Computed values

DFT-PBEsol run on Ga3AlN2P2 (space group Cm) finished: density of states within about 0.4 eV of the Fermi level = 0.084 states/eV per atom
DFT-r2SCAN run on OsCoF6 (space group R-3), (11-20) face, 13.0 Å thick film finished: electron affinity = 6.26 eV
DFT-r2SCAN run on ordered Hf0.25Ti0.75MoN (space group I4mm) finished: bulk modulus = 262 GPa
DFT-PBEsol run on CaCs2ClI3 (space group Immm), (010) face, 6.0 Å thick film finished: surface energy = 0.11 J/m²
DFT-PBEsol run on Ga4NAs2Sb (space group I-42m) finished: calculated widest gap near the Fermi level = 0.237 eV, calculated gap between filled and empty levels = 0.237 eV
MACE-MPA-0 (machine-learned potential) run on W3Fe5B8 (space group C2) finished: shear modulus (Hill average) = 136.4 GPa, Young's modulus (Hill average) = 348.5 GPa, highest zone-centre vibration of the computed cell = 748.8 cm⁻¹, energy of mixing from WB and FeB in the I41/amd structure = 94.16 meV/atom, Poisson's ratio (Hill average) = 0.277, longitudinal speed of sound in a polycrystal = 6.470 km/s
WC run on PtTa3 (space group Pm-3n) (remark: doubtful: the average over energy may be far from the value at the Fermi level itself, and can even change the other way) finished: density of states within about 0.4 eV of the Fermi level = 0.996 states/eV per atom
DFT-HSE06 run on AlPd2 (space group I4/mmm), (110) face, 14.5 Å thick film finished: density of states within about 0.2 eV of the Fermi level = 0.275 states/eV per atom